First-principles data

compound & case & functional & remark & result \\
\hline
(2×1)-reconstructed Ge(100) surface with each dimer atom capped by one H & Si atom (in SiH3; bonded to 3 H, and to Ge of the surface) of the adsorbed product of the step Ge-H* + SiH3(NiPr2) → Ge-SiH3* + HNiPr2, adsorbate coverage of 0.78 per nm² & r²SCAN ΔSCF on r²SCAN+rVV10 geometries & not checked against measurements; the product may have lower forms & Si 2p3/2 XPS chemical shift vs. the Si atom bonded to 3 H and N in the free SiH3(NiPr2) molecule -1.66 eV; silicon 2p3/2 initial-state core-level shift relative to Si bonded to 3 H and N in gaseous SiH3(NiPr2) 0.52 eV; relaxation part of the Si 2p3/2 core-level binding-energy shift relative to Si with 3 H and N neighbors in isolated gas-phase SiH3(NiPr2) -2.18 eV \\
bare C54-TiSi2(001) & Si atom (bonded to H, and to 2 Si and 2 Ti of the surface) of intact adsorbed SiH3, coverage 0.64 per nm² & RPBE ΔSCF on r²SCAN+rVV10 geometries & not checked against measurements; the thin slab distorts; the surface is metastable, as it has a lower form & shift in Si 2p3/2 core ionisation energy (binding energy plus adsorbate-free surface work function) relative to silicon attached to 4 H in SiH4 gas -3.40 eV \\
bare Ta(110) surface & Si atom (in H3NSi3; bonded to H and N, and to 2 Ta of the surface) of reacted trisilylamine (split into H3NSi3 (on Ta) and 6 × H (on Ta)), adsorbate coverage of 0.81 per nm² & PBEsol ΔSCF on r²SCAN+rVV10 geometries & not checked against measurements; other products may be lower & Si 2p3/2 CLS (reference: Si bonded to 3 H and N in SiH3(NSi2H6) gas, WF of the adsorbate-free surface added) -2.63 eV \\
(2×1)-reconstructed Si(100) surface with each dimer atom capped by one F & Si atom (in C2H8NSi; bonded to 2 H and N, and to F of the surface) of reacted SiH3(NMe2) (split into C2H8FNSi (with F from the slab, with no bond to the surface) and H (on Si)), adsorbate coverage of 0.85 per nm² & HSE06 ΔSCF on r²SCAN+rVV10 geometries & not checked against measurements; other products may be lower & core-level Si 2p3/2 binding-energy shift (relative to Si bonded to 3 H and N in gaseous SiH3(NMe2)) 0.70 eV \\
clean (001) face of HfO2 in the monoclinic phase & Si atom (in C6H15O3Si; bonded to 3 O, and to O of the surface) of reacted Si(OEt)4 (split into C6H15O3Si (on Hf and O) and C2H5O (on Hf)), adsorbate coverage of 0.95 per nm² & r²SCAN ΔSCF on r²SCAN+rVV10 geometries & not checked against measurements; the surface is metastable, as it has a lower form; other products may be lower & core-level Si 2p3/2 binding-energy shift (relative to Si bonded to 4 O in gaseous Si(OEt)4) 1.35 eV; initial-state part of the Si 2p3/2 shift (relative to Si bonded to 4 O in gaseous Si(OEt)4) 2.47 eV; final-state (screening) part of the Si 2p3/2 shift (relative to Si bonded to 4 O in gaseous Si(OEt)4) -1.12 eV \\
β-Si3N4(0001) with 6.0 NH2 and 6.0 NH per nm² & Si atom (in C2H10N3Si; bonded to H and 2 N, and to N of the surface) of the adsorbed product of the step N-SiH(NMe2)2* + N2H4 → N-SiH(NMe2)(NHNH2)* + HNMe2 (earlier: SiH(NMe2)3 binds at N-H and loses NMe2 as HNMe2), coverage 0.67 per nm² & r²SCAN ΔSCF on r²SCAN+rVV10 geometries & not checked against measurements; the product may have lower forms & ΔEB(Si 2p3/2) vs. gas-phase SiH(NMe2)3 Si bonded to H and 3 N -1.02 eV; initial-state part of the Si 2p3/2 shift (relative to Si bonded to H and 3 N in gaseous SiH(NMe2)3) -0.12 eV; final-state (screening) part of the Si 2p3/2 shift (relative to Si bonded to H and 3 N in gaseous SiH(NMe2)3) -0.90 eV \\
bare zinc-blende ZnS(110) & Si atom (in Cl3Si; bonded to 3 Cl, and to S of the surface) of reacted SiCl4 (split into Cl3Si (on S and Zn) and Cl (on Zn)), adsorbate coverage of 0.82 per nm² & PBEsol ΔSCF on r²SCAN+rVV10 geometries & not checked against measurements; other products may be lower & Si 2p3/2 chemical shift referenced to the silicon atom bonded to 4 Cl in the free SiCl4 molecule -2.12 eV \\
bare Ir(111) surface & Si atom (in a molecule with no bond to the surface; bonded to 3 H and N) of intact adsorbed SiH3(NiPr2), adsorbate coverage of 0.98 per nm² & PBEsol ΔSCF on r²SCAN+rVV10 geometries & not checked against measurements; at best metastable, as a reacted form is lower; the hole is probably overscreened in this small cell & Si 2p3/2 CLS (reference: Si bonded to 3 H and N in SiH3(NiPr2) gas, WF of the adsorbate-free surface added) -0.27 eV \\
hydroxylated anatase TiO2 (001) facet with 4.7 singly coordinated OH groups per nm² & Si atom (bonded to 4 F, and to O of the surface) of intact adsorbed SiF4, adsorbate coverage of 0.78 per nm² & r²SCAN ΔSCF on r²SCAN+rVV10 geometries & not checked against measurements; the real surface's full reconstruction is left out & Si 2p3/2 chemical shift referenced to the silicon atom bonded to 4 F in the free SiF4 molecule -2.51 eV; Si 2p3/2 BE shift, initial-state part (reference: Si bonded to 4 F in gas-phase SiF4) -0.37 eV; Si 2p3/2 BE shift due to final-state effects, referenced to Si with 4 bonded F neighbors in SiF4 vapor -2.14 eV \\
clean (-111) face of ZrO2 in the monoclinic phase & Si atom (bonded to 2 H and I, and to O of the surface) of intact adsorbed SiH2I2, adsorbate coverage of 0.75 per nm² & HSE06 ΔSCF on r²SCAN+rVV10 geometries & not checked against measurements; partly dissociated, with a bond stretched by over 18%; at best metastable, as a reacted form is lower & chemical shift of the silicon 2p3/2 binding energy relative to Si with 2 H and 2 I neighbours in SiH2I2 vapour -1.21 eV \\
amorphous SiO2 bearing 4.1 fluorine atoms per square nanometer & Si atom (bonded to 3 O and C) of intact adsorbed (3-aminopropyl)triethoxysilane, adsorbate coverage of 0.69 per nm² & PBEsol ΔSCF on r²SCAN+rVV10 geometries & not checked against measurements; one small patch, and a learned potential made the glass; the surface is metastable, as it has a lower form & core-level Si 2p3/2 binding-energy shift (relative to Si bonded to 3 O and C in gaseous APTES) 0.66 eV \\
bare Cu(100) & Si atom (in Cl5Si2; bonded to 2 Cl and Si, and to 2 Cu of the surface) of reacted Si2Cl6 (split into Cl5Si2 (on Cu) and Cl (on Cu)), coverage 0.99 per nm² & PBEsol ΔSCF on r²SCAN+rVV10 geometries & not checked against measurements; other products may be lower & EB(Si 2p3/2) + Φ(adsorbate-free surface) − EB(Si 2p3/2, Si bonded to 3 Cl and Si in Si2Cl6 gas) -3.38 eV \\
clean Cu2O(111) slab & Si atom (in H2ISi; bonded to 2 H and I, and to O of the surface) of reacted SiH2I2 (split into H2ISi (on Cu and O) and I (on Cu)), adsorbate coverage of 0.81 per nm² & PBEsol ΔSCF on r²SCAN+rVV10 geometries & not checked against measurements; another termination may be more stable; the surface is metastable, as it has a lower form; includes a rearrangement of the slab; other products may be lower; less sure, as electrons probably drifted into a level that the hole pulls down & chemical shift of the silicon 2p3/2 binding energy relative to Si with 2 H and 2 I neighbours in SiH2I2 vapour -1.08 eV \\
bare (0001) surface of α-Al2O3 & Si atom (in Cl2Si; bonded to 2 Cl, and to 3 O of the surface) of the adsorbed product of the step SiCl3* → SiCl2* + Cl* (earlier: Si2Cl6 dissociates at its bond to SiCl3; SiCl3 = trichlorosilyl), adsorbate coverage of 0.73 per nm² & r²SCAN ΔSCF on r²SCAN+rVV10 geometries & not checked against measurements; the product may have lower forms; less sure, as electrons probably drifted into a level that the hole pulls down & Si 2p3/2 binding energy shift relative to Si bonded to 3 Cl and Si in gas-phase Si2Cl6 -0.28 eV; core-hole screening contribution to the Si 2p3/2 binding energy shift with respect to Si bound to 3 Cl and another Si in gaseous Si2Cl6 -0.81 eV \\
bare Mo(110) & Si atom (bonded to H and Cl, and to 3 Mo of the surface) of intact adsorbed SiH3Cl, coverage 0.89 per nm² & RPBE ΔSCF on r²SCAN+rVV10 geometries & not checked against measurements; at best metastable, as a reacted form is lower & Si 2p3/2 CLS (reference: Si bonded to 3 H and Cl in SiH3Cl gas, WF of the adsorbate-free surface added) -2.83 eV \\
unpassivated diamond (100) 2×1 with symmetric dimers & Si atom (in C2H6ClSi; bonded to 2 C and Cl, and to C of the surface) of reacted SiMe3Cl (split into C2H6ClSi (on C) and CH3 (on C)), adsorbate coverage of 0.99 per nm² & r²SCAN ΔSCF on r²SCAN+rVV10 geometries & not checked against measurements; other products may be lower & ΔBE(Si 2p3/2) vs. Si bonded to 3 C and 1 Cl in Me3SiCl(g) -0.24 eV; initial-state part of the Si 2p3/2 shift relative to Si bonded to 3 C and Cl in gaseous SiMe3Cl 1.33 eV; final-state effect in the Si 2p3/2 core-level binding energy shift with respect to Si coordinated to 3 C and Cl in gas-phase TMCS -1.57 eV \\